Simulation summary

compound; system; theory; remark; result
interstitial fluorine in amorphous indium zinc oxide (In:Zn = 1:2); averaged across sites, EF at the CBM, relative to half the F2 energy; DFT-r2SCAN; "a learned potential made the glass; not checked against measurements"; formation energy of the defect in the -1 charge state -2.94 eV
SiCl2OC(CH3)(CHC(CH3)(O)) adsorbed on Ni/Si-terminated NiSi(111); -; rev-vdW-DF2; "this method missed its lab check; the surface itself rearranges"; E_f vs. CH4(g), H2O(g), SiH4(g), HCl(g) and H2(g) 0.32 eV
cyclo[CCCHCHCH](ads) on TaSi2(10-12), Si-terminated; -; RPBE//rev-vdW-DF2; "the same calculation in rev-vdW-DF2 missed its lab check; the surface itself rearranges"; formation energy with CH4(g) and H2(g) as reference states 6.96 eV
SiHI adsorbed on Si-terminated IrSi(011) (axes b < a < c); -; r2SCAN+rVV10//rev-vdW-DF2; the same calculation in rev-vdW-DF2 missed its lab check; E_f [SiH4(g)/HI(g)/H2(g) reference] -2.71 eV
MoHF5 adsorbed on Mo(110); -; rev-vdW-DF2; "this method missed its lab check; some starts fell apart, so it may be short-lived"; E_f [reference phases: Mo(s), HF(g), H2(g)] -4.49 eV
interstitial F in amorphous In-Ga-Zn oxide (In:Ga:Zn = 2:1:1); at a site where it rests at charge -1 as a fluoride ion, with F bonded to Ga at 2.10 Å, In at 2.22 Å, Zn at 2.26 Å, Fermi level at the conduction band minimum, against ½F2; DD-PBE0; "a learned potential made the glass; not checked against measurements; one site in one model"; formation energy of the defect in the -1 charge state -3.60 eV
CHCO* on Rh(211); -; RPBE//rev-vdW-DF2; the same calculation in rev-vdW-DF2 missed its lab check; E_f [CH4(g)/H2O(g)/H2(g) reference] 3.04 eV
interstitial oxygen in amorphous indium gallium oxide (In:Ga = 1:1); at a site where it rests at charge 0 as a peroxide ion, with O bonded to Ga at 1.95 Å, and O bonded to Ga at 1.92 Å, Ga at 1.96 Å, Fermi level at the conduction band minimum, against ½O2; DD-PBE0; "a learned potential made the glass; not checked against measurements, and a related check on crystals missed; a single hole may be bound too weakly; one site in one model"; formation energy of the defect in the -1 charge state -0.31 eV
Si(CH3)2(CHCH2)* on Cu(111); -; optB88-vdW//rev-vdW-DF2; the same calculation in rev-vdW-DF2 missed its lab check; E_f [CH4(g)/SiH4(g)/H2(g) reference] 2.03 eV
CHNH2 bound to the (001) face of β-Mo2N terminated by both molybdenum and nitrogen; -; RPBE//rev-vdW-DF2; the same calculation in rev-vdW-DF2 missed its lab check; E_f [CH4(g)/NH3(g)/H2(g) reference] 1.49 eV
N dopant at the O site of amorphous In-Ga-O with cation ratio In:Ga = 1:2; on a fourfold O site with Ga (1.89, 2.10 Å) and In (2.21, 2.24 Å) neighbors in the pristine host, Fermi energy at the conduction band edge, with respect to ½N2 and ½O2; HISS; "a learned potential made the glass; not checked against measurements, and a related check on crystals missed; one site in one model"; "formation energy of the defect in the +1 charge state 5.75 eV; formation energy of the defect in the -1 charge state 3.26 eV"
CH3C(CH)CH adsorbed on the Al/Rh termination of RhAl(110); -; rev-vdW-DF2; this method missed its lab check; formation energy with CH4(g) and H2(g) as reference states 4.14 eV
SiBr2N(CH3)2 on the Sc/Si-terminated ScSi(010) surface (c < a < b setting); -; RPBE//rev-vdW-DF2; "the same calculation in rev-vdW-DF2 missed its lab check; some starts fell apart, so it may be short-lived"; E_f vs. CH4(g), NH3(g), SiH4(g), HBr(g) and H2(g) -0.29 eV
CCCHCC adsorbed on the Al/Co termination of CoAl(110); -; rev-vdW-DF2; this method missed its lab check; formation energy with CH4(g) and H2(g) as reference states 6.93 eV
O_i defect in amorphous In-Ga-Zn oxide, cation ratio In:Ga:Zn = 1:2:1; at a site where it rests at charge 0 as a peroxide ion, with O bonded to In at 2.11 Å, Zn at 2.11 Å, and O bonded to Ga at 1.85 Å, In at 2.32 Å, Fermi level at the conduction band minimum, against ½O2; DFT-r2SCAN; "a learned potential made the glass; not checked against measurements, and a related check on crystals missed; a single hole may be bound too weakly; one site in one model"; formation energy of the defect in the -1 charge state 0.11 eV
substitutional N at the O site in a-InGaZnO with In:Ga:Zn = 3:2:1; on a fourfold O site with Ga (1.85, 1.97 Å) and In (2.25, 2.63 Å) neighbors in the pristine host, Fermi energy at the conduction band edge, with respect to ½N2 and ½O2; DFT-r2SCAN; "a learned potential made the glass; not checked against measurements, and a related check on crystals missed; a single hole may be bound too weakly; one site in one model"; formation energy of the defect in the 0 charge state 4.55 eV